Computed values

Compound & Space group & Theory & Remark & Second-harmonic coefficient (d14) [pm/V] \\
\hline
Ag$_{2}$BeSnS$_{4}$ & I$\bar{4}$2m & r2SCAN & signs depend on the cell's orientation & -11.4 \\